First-principles data

| Crystal | Case | Functional | Remark | D(E) averaged from about 0.4 eV below to about 0.4 eV above E<sub>F</sub> [states/eV per atom] |
|---|---|---|---|---|
| AuCu3-type LuPd<sub>3</sub> | neutral missing lutetium atom (v<sub>Lu</sub>), 32 atoms/cell | PBE | doubtful | 0.692 |